compound & system & theory & remark & stretching constant k(H–Ga) for the nearest Ga among atoms neighboring H or its starting site [eV/Å²] & longitudinal force constant between H and each of the 2nd to 3rd nearest Ga atoms neighboring it or its starting site [eV/Å²] & k_stretch(H–Ga) for the 4th closest Ga to H among those adjacent to it or to its initial site [eV/Å²] & H–As stretching force constant for the 2 nearest As atoms among the neighbors of H and of its initial site [eV/Å²] \\
\hline
ZB gallium monoarsenide & hydrogen substitutional on arsenic (H_{As}), charge q = 0, off-site relaxation of H, quasi-interstitial beside the vacant site & hybrid DFT (HSE06) & from a small supercell, whose images affect the defect strongly; rough, as an atom is too loosely held to be harmonic & 10.8 & 0.0 & -0.6 & 0.8 \\